[LDA] Hg3BiSbS2Cl8 (Cm, monoclinic): theoretical band gap = 2.60 eV
[HSE06@PBE] Zn2SeTe (P3m1), (11-20) surface, 8.4 Å film: ionization energy = 6.04 eV
[PBE] LiYGa4 (P-6m2), (11-20) surface, 4.4 Å film: mean distance to the nearest neighbour = 2.730 Å, distance between the film's outermost nuclei = 2.440 Å, shortest distance between two atoms = 2.638 Å
[PBE] Cd8SSeTe6 (Pmm2, orthorhombic), neutral missing Cd atom (next to 2 Se and 2 Te), 32-atom cell (remark: doubtful: the moment doesn't fit the electron count, so bands are partly filled on this k-mesh): net spin moment of the cell = 1.22 μB, largest spin moment on one atom = 0.178 μB